Computed values

TiN(001)/m-HfO2(010)/TiN(001) (+7.5 O/nm²), Hf atom (bonded to 5 O at 2.03 to 2.27 Å and 1 N at 2.05 Å; bonded to the added N; 3.0 Å into the monoclinic HfO2(010) from the electrode's outer plane) at N on O's site (1.5 Å into the monoclinic HfO2(010) from the electrode's outer plane) in a stack by LAK ΔSCF on r2SCAN geometries (remark: atoms' shifts narrowly missed their lab check; one small model of the interface; includes a wider rearrangement of the stack; the shift's zero is unsure by a few tenths of an eV; the frozen core made Hf's shifts 21% too large in test molecules) => core-level Hf 4f binding-energy shift (relative to the mean line 3 to 5.5 Å from the metal in the monoclinic HfO2(010) without the defect) -0.42 eV
reaction MoH2Cp2* → MoHCp2* + H* on Mo(110) precovered with 10.3 CO per nm², slab area 1.75 × 10⁻¹⁴ cm² per cell by optB88-vdW//rev-vdW-DF2 (remark: the same calculation in rev-vdW-DF2 missed its lab check on clean surfaces' barriers) => energy of the transition state less that on the clean surface, both relative to the gas 3.22 eV
•In≡P2O dangling bond with an added F, near the Al2O3/InP(001) interface with In termination, 0.4 Å from interface 1 into the InP, whose upper (001) face is cation-terminated and abuts Al2O3 by DFT-r2SCAN (remark: one site in one model; includes a wider rearrangement of the stack; the site was built around H, so may be tight; a lower structure may be missing; the passivant also bonds to other atoms; not checked against measurements) => binding energy (positive if bound) relative to a free F atom (Fermi level at the VBM of InP) 4.32 eV, binding energy (positive if bound) relative to a free F atom (Fermi level at mid-gap of InP) 4.83 eV
amorphous In-Ga-Zn oxide (In:Ga:Zn = 10:1:1), O atom (bonded to 4 In; 2.77 Å from the defect) at interstitial H (charge +1; as a hydroxyl; nearest metals In at 2.5 Å, In at 2.6 Å, In at 2.6 Å, In at 2.7 Å and In at 3.2 Å) by LAK on r2SCAN geometries (remark: such values missed their lab check; a learned potential made the glass) => quadrupole coupling C_Q of ¹⁷O 3.41 MHz